Calculated properties

With DD-RSH-CAM, we obtain for Ru incorporated on the Y sublattice in monoclinic Al3YN4 in Cm (ordered alloy) (remark: less sure for a partly filled d or f shell; the carriers may be the host's own; a charge may not be stable) a (+3/+2) defect level above the top of the valence band of 0.39 eV and a (+3/+2) defect level below the bottom of the conduction band of 3.88 eV.

With G0W0@r²SCAN + r²SCAN relaxation energies, we obtain for Se incorporated on the O sublattice in tetragonal ZrO2 (remark: an unsure finite-size correction; the host's gap may be too narrow; not converged with the cell's size; not checked against measurements) a (+6/+2) defect level above the top of the valence band of 2.38 eV.